Simulation summary

When the (11-20) surface of WC-type NbN [P-6m2] (5.9 Å film) is calculated with DFT-PBE, the mean distance to the closest neighbouring atom is 2.119 Å, the slab thickness between the outermost nuclei is 4.229 Å and the minimum atomic pair distance r_min is 2.056 Å. When a sheet of NbW3S5Se3 [Cm] (2 layers) is calculated with PBE+D3(BJ), the mean distance to the closest neighbouring atom is 2.448 Å, the thickness excluding van der Waals radii is 9.581 Å and the average spacing between neighboring layers is 6.096 Å. When the (001) surface of InCl [Cmcm] (6.7 Å film) is calculated with DFT-r2SCAN, the mean distance to the closest neighbouring atom is 2.779 Å, the slab thickness between the outermost nuclei is 4.218 Å and the minimum atomic pair distance r_min is 2.679 Å. We ran DFT-PBE on the (101) surface of BaCr2As2 [I4/mmm] (7.8 Å film) (remark: not the ground state) and found that its mean distance to the closest neighbouring atom is 2.610 Å, its slab thickness between the outermost nuclei is 6.620 Å and its minimum atomic pair distance r_min is 2.421 Å. We ran DFT-r2SCAN on the (100) surface of ThSb₂ (thorium diantimonide) [#129] (8.7 Å thick film) and found that its mean distance to the closest neighbouring atom is 3.106 Å, its slab thickness between the outermost nuclei is 7.584 Å and its minimum atomic pair distance r_min is 3.058 Å. We ran PBE+D3(BJ) on a two-dimensional (2D) nanosheet of Li₂TeO₃ (lithium tellurite) [#15] (2-layer stack) and found that its mean distance to the closest neighbouring atom is 1.902 Å, its thickness excluding van der Waals radii is 10.88 Å and its average spacing between neighboring layers is 6.498 Å. We ran DFT-r2SCAN on the (110) surface of chalcopyrite MgSnAs2 [I-42d] (6.5 Å film) and found that its mean distance to the closest neighbouring atom is 2.577 Å, its slab thickness between the outermost nuclei is 4.911 Å and its minimum atomic pair distance r_min is 2.493 Å. When the (110) surface of Fe2PtPd [P4/mmm] (3.8 Å film) is calculated with DFT-PBE, the mean distance to the closest neighbouring atom is 2.565 Å, the slab thickness between the outermost nuclei is 1.929 Å and the minimum atomic pair distance r_min is 2.534 Å. When the (010) surface of LuTaO₄ (lutetium tantalate) [#7] (10.1 Å thick film) is calculated with DFT (LDA), the mean distance to the closest neighbouring atom is 1.956 Å, the slab thickness between the outermost nuclei is 9.494 Å and the minimum atomic pair distance r_min is 1.834 Å. We ran DFT-PBEsol on the (010) surface of ZrP₂ (zirconium diphosphide) [#62] (7.0 Å thick film) and found that its mean distance to the closest neighbouring atom is 2.437 Å, its slab thickness between the outermost nuclei is 5.498 Å and its minimum atomic pair distance r_min is 2.275 Å. When a two-dimensional (2D) nanosheet of 2H-tin disulfide (3-layer stack) is calculated with PBE+D3(BJ), the mean distance to the closest neighbouring atom is 2.586 Å, the thickness excluding van der Waals radii is 14.61 Å and the average spacing between neighboring layers is 5.822 Å. When a two-dimensional (2D) nanosheet of Ta₂WS₆ [#8] (2-layer stack) is calculated with PBE+D3(BJ), the mean distance to the closest neighbouring atom is 2.430 Å, the thickness excluding van der Waals radii is 9.085 Å and the average spacing between neighboring layers is 5.952 Å.